| Crystal | Space group | Case | Theory | Mean separation of the defect's silicon atom from 3 neighbouring silicon atoms [Å] |
|---|---|---|---|---|
| 4H-silicon carbide | P63mc, hexagonal | Sc replacing Si adjacent to a Si-on-C antisite defect, 4H phase, 0 charge state, C_3v configuration | HSE06 at r²SCAN's lattice | 2.171 |